Crystal; System; Theory; Remark; Result
thermal ALD of Mo on Mo(110) using Mo(PhMe)2 followed by N2O; doses: 10 Pa for 2 s then 100 Pa for 10 s, with 5 s purges; a mean-field microkinetic model on rev-vdW-DF2 (worse than guessing on published processes); "this model missed its lab check; depends on steps whose barriers are unknown; the model has no sink for the precursor's carbon, so any that stays limits growth; saturation is unsure, as dense layers rebuild the surface; rests on which adsorbates are assumed to crowd each other; the precursor may go on decomposing, so the real window may end far lower; the film may be impure"; lowest temperature of the ALD window (scanned from 50 to 400 °C) 375 °C
ABC-type thermal ALD of Rh on Rh(111) (A = RhF6, B = NH3, C = H2); doses: 10 Pa for 2 s then 100 Pa for 10 s then 100 Pa for 10 s, with 5 s purges; a mean-field microkinetic model on optB88-vdW//rev-vdW-DF2 (worse than guessing on published processes); "this model missed its lab check; saturation is unsure, as dense layers rebuild the surface; the window has gaps"; "lowest temperature of the ALD window (scanned from 50 to 400 °C) 50 °C; highest temperature of the ALD window (scanned from 50 to 400 °C) 400 °C"
thermal-mode ALD of WSi2, step 1 WBr5, step 2 Si3H8, on the Si-terminated tetragonal WSi2(112) growth surface; doses: 10 Pa for 2 s then 100 Pa for 10 s, with 5 s purges; a mean-field microkinetic model on r2SCAN+rVV10//rev-vdW-DF2 (worse than guessing on published processes); "this model missed its lab check; growth from the precursor alone may be false; some by-products' volatility is assumed; saturation is unsure, as dense layers rebuild the surface; a dose's limit may be the assumed depth at some temperatures"; "lowest temperature of the ALD window (scanned from 50 to 400 °C) 350 °C; highest temperature of the ALD window (scanned from 50 to 400 °C) 400 °C"
thermal atomic layer deposition of RhSi from [RhCl(PF3)2]2 and then SiH3Cl on the silicon-terminated RhSi(011) surface (MnP structure, b < a < c); doses: 10 Pa for 2 s then 100 Pa for 10 s, with 5 s purges; a mean-field microkinetic model on optB88-vdW//rev-vdW-DF2 (worse than guessing on published processes); "this model missed its lab check; growth from the precursor alone may be false; some by-products' volatility is assumed; saturation is unsure, as dense layers rebuild the surface; a dose's limit may be the assumed depth at some temperatures"; "lowest temperature of the ALD window (scanned from 50 to 400 °C) 325 °C; highest temperature of the ALD window (scanned from 50 to 400 °C) 350 °C"
thermal ALD of Ru on Ru(10-15) from Ru(C6H6)(chd), then H2O; doses: 10 Pa for 2 s then 100 Pa for 10 s, with 5 s purges, chd: 1,3-cyclohexadiene; a mean-field microkinetic model on RPBE//rev-vdW-DF2 (worse than guessing on published processes); "this model missed its lab check; every site acts as a step edge in the model; the precursor already loosens a ligand as it lands; the model has no sink for the precursor's carbon, so any that stays limits growth"; lowest temperature of the ALD window (scanned from 50 to 400 °C) 175 °C
thermal atomic layer deposition of NiSi2 from Ni(CH2CHCH2)2 followed by Si2H6 on the Si-terminated NiSi2(111) surface; doses: 10 Pa for 2 s then 100 Pa for 10 s, with 5 s purges; a mean-field microkinetic model on rev-vdW-DF2 (worse than guessing on published processes); "this model missed its lab check; growth from the precursor alone may be false; the model has no sink for the precursor's carbon, so any that stays limits growth; saturation is unsure, as dense layers rebuild the surface; the precursor may go on decomposing, so the real window may end far lower; the film may be impure; a dose's limit may be the assumed depth at some temperatures"; lowest temperature of the ALD window (scanned from 50 to 400 °C) 150 °C
H2O-based thermal ALD of iridium on Ir(111) from the acetylacetonate precursor Ir(C2H4)2(acac); doses: 10 Pa for 2 s then 100 Pa for 10 s, with 5 s purges, acac: acetylacetonate; a mean-field microkinetic model on r2SCAN+rVV10//rev-vdW-DF2 (worse than guessing on published processes); "this model missed its lab check; the model has no sink for the precursor's carbon, so any that stays limits growth"; lowest temperature of the ALD window (scanned from 50 to 400 °C) 225 °C
thermal ALD of RhAl on Al/Rh-terminated RhAl(110) from [RhCl(PF3)2]2, then Al(N(CH3)2)3, then H2; doses: 10 Pa for 2 s then 100 Pa for 10 s then 100 Pa for 10 s, with 5 s purges; a mean-field microkinetic model on RPBE//rev-vdW-DF2 (worse than guessing on published processes); "this model missed its lab check; growth from the precursor alone may be false; a dose's limit may be the assumed depth at some temperatures"; "lowest temperature of the ALD window (scanned from 50 to 400 °C) 325 °C; highest temperature of the ALD window (scanned from 50 to 400 °C) 400 °C"
thermal ALD of PtSi on Si-terminated PtSi(011) (axes b < a < c) from PtCl2(CO)2, then SiH4; doses: 10 Pa for 2 s then 100 Pa for 10 s, with 5 s purges; a mean-field microkinetic model on rev-vdW-DF2 (worse than guessing on published processes); "this model missed its lab check; growth from the precursor alone may be false; the model has no sink for the precursor's carbon, so any that stays limits growth; some by-products' volatility is assumed; saturation is unsure, as dense layers rebuild the surface; a dose's limit may be the assumed depth at some temperatures"; lowest temperature of the ALD window (scanned from 50 to 400 °C) 300 °C
thermal ALD of CoSi on Co/Si-terminated CoSi(100) from Co(tmeda)Cl2, then SiHCl3, then H2; doses: 10 Pa for 2 s then 100 Pa for 10 s then 100 Pa for 10 s, with 5 s purges, tmeda: tetramethylethylenediamine; a mean-field microkinetic model on RPBE//rev-vdW-DF2 (worse than guessing on published processes); "this model missed its lab check; growth from the precursor alone may be false; the precursor already loosens a ligand as it lands; the model has no sink for the precursor's carbon, so any that stays limits growth; some by-products' volatility is assumed"; lowest temperature of the ALD window (scanned from 50 to 400 °C) 100 °C